DFT results

- the reaction AlH3Cl* → AlH3* + Cl* on Al/Ni-terminated NiAl(110): harmonic transition-state theory on r2SCAN+rVV10//rev-vdW-DF2 (remark: the same calculation in rev-vdW-DF2 missed its lab check on barriers; no saddle was found on the path) log10 of the forward rate constant in s⁻¹ (200 °C) 6.3, log10 of the forward rate constant in s⁻¹ (300 °C) 7.5, log10 of the forward rate constant in s⁻¹ (400 °C) 8.4